r2SCAN run on Mn-Ag compound MnAg2 (C2/m) finished: density of states within about 0.2 eV of the Fermi energy = 0.414 states/eV per atom, largest local magnetic moment (spin contribution) = 4.241 μB
PBEsol run on Au-Al compound Au8Al (C2/m) finished: k (193 nm) = 1.516
SOGGA run on Mn3Co4Ga (P4/mmm) finished: density of states within about 0.2 eV of the Fermi energy = 0.703 states/eV per atom, spin polarisation near the Fermi level = 87.20 %, largest local magnetic moment (spin contribution) = 2.708 μB
PET-OMat-S+D3(BJ) (machine-learned potential) run on Cu6SnMoS8 (F-43m), at 8 GPa finished: mean atomic volume = 17.2 Å3/atom
SCAN run on yttrium fluoride (YF3) (P63/mmc) finished: calculated bandgap energy = 8.21 eV
TM run on ruthenium selenide (Ru3Se4) (R-3m) finished: density of states within about 0.2 eV of the Fermi energy = 1.173 states/eV per atom
EAM (force field) run on Co-Pd-Pt compound Co3Pd2Pt3 (P3m1) finished: mean atomic volume = 13.4 Å3/atom
LDA run on Ag-Cu-Ni-Sn compound Ag3Cu2NiSn2 (R3m), at 12 GPa finished: mean atomic volume = 14.3 Å3/atom
HSE06 run on Gd-Cu compound GdCu2 (Imma), -1.5% biaxial strain in the (001) plane finished: net magnetization = 2.48 μ_B/atom
HSE06 run on Zn2SeTe (R3m), R3m order with 50% unlike pairs finished: mean atomic volume = 26.0 Å3/atom
HSE03 run on α-CaF2, +3% biaxial strain in the (110) plane, other dimensions held finished: electron effective mass = 0.55 m0
HSE06 run on zirconium tantalum carbide (Zr4TaC5) (I4/m) finished: mean atomic volume = 12.4 Å3/atom